Formula	Space group	Case	Theory	Remark	Result
spinel Co₃O₄	-	uniaxial strain ∥ [001]: +0.75%	PET-MAD-S 1.6 (machine-learned potential)	-	E_strain 0.173 meV/atom; tension-positive uniaxial stress 0.773 GPa
In2GaSe2S	-	sheet, +1.5% uniaxial strain along a shortest lattice vector, other dimensions held	DFT (PBEsol)	-	E_strain 1.253 meV/atom; uniaxial membrane stress (negative in compression) 0.890 N/m
rhombohedral ordered AlP₀.₅Sb₀.₅	R3m, #160	(0001) in-plane biaxial strain of -1.6%	DFT (PBEsol)	-	E_strain 5.584 meV/atom; direction-averaged in-plane stress σ_ip (positive for tension) -2.311 GPa
orthorhombic O2 Pd1 Zn1	Pmna, #53	(010) in-plane biaxial strain of -1%	MACE-MPA-0 (machine-learned potential)	-	E_strain 1.229 meV/atom; direction-averaged in-plane stress σ_ip (positive for tension) -1.565 GPa
monoclinic Co2 Ge3 Ni2 Si1	Pm, #6	(001) in-plane biaxial strain of -0.8%	SevenNet-l3i5 (machine-learned potential)	-	E_strain 0.842 meV/atom; direction-averaged in-plane stress σ_ip (positive for tension) -1.316 GPa
marcasite-type FeSe₂	-	uniaxial strain ∥ [010]: +2.4%	DFT (LDA)	doubtful	E_strain 8.808 meV/atom; tension-positive uniaxial stress 7.303 GPa
tetragonal Cs1 F13 P4	I4̄, #82	uniaxial strain ∥ [001]: -0.75%	DFT (PBE)	-	E_strain 0.109 meV/atom; tension-positive uniaxial stress -0.053 GPa
monoclinic Cd1 O3 Sn1	C2/m, #12	(010) in-plane biaxial strain of +2%	DFT (LDA)	-	E_strain 6.939 meV/atom; direction-averaged in-plane stress σ_ip (positive for tension) 4.076 GPa
tetragonal H1 Li1 O1	P4/nmm, #129	uniaxial strain ∥ [110]: -1.6%	PBEsol+D3(BJ)-ATM	-	E_strain 0.531 meV/atom; tension-positive uniaxial stress -1.294 GPa
tetragonal Al3 Ga1 P2 Sb2	P4̄m2, #115	(001) in-plane biaxial strain of +1%	SevenNet-l3i5 (machine-learned potential)	-	E_strain 1.291 meV/atom; direction-averaged in-plane stress σ_ip (positive for tension) 0.826 GPa
Sn	Fm-3m	+2.4% uniaxial strain along [111], other dimensions held	DFT (LDA)	doubtful	E_strain 1.018 meV/atom
monoclinic Cd1 O3 S1 Zn3	Pm, #6	(001) in-plane biaxial strain of +0.75%	DFT (PBEsol)	-	E_strain 0.601 meV/atom; direction-averaged in-plane stress σ_ip (positive for tension) 0.848 GPa
hexagonal C1 F1 K1 O3 Sr1	P6̄m2, #187	uniaxial strain ∥ [0001]: +1.5%	DFT (PBEsol)	-	E_strain 0.873 meV/atom; tension-positive uniaxial stress 1.407 GPa
rhombohedral Al1 In1 O3	R3, #146	(0001) in-plane biaxial strain of +0.75%	DFT (LDA)	-	E_strain 1.735 meV/atom; direction-averaged in-plane stress σ_ip (positive for tension) 3.430 GPa
tetragonal Al2 Co1 Mn1	P4/mmm, #123	+2.4% equibiaxial strain in (110), other strain components zero	MACE-MPA-0 (machine-learned potential)	-	E_strain 12.21 meV/atom; direction-averaged in-plane stress σ_ip (positive for tension) 6.191 GPa
high quartz (SiO₂)	-	-3.6% equibiaxial strain in (112̄0), other strain components zero	Vashishta (force field)	-	E_strain 13.98 meV/atom; direction-averaged in-plane stress σ_ip (positive for tension) -5.049 GPa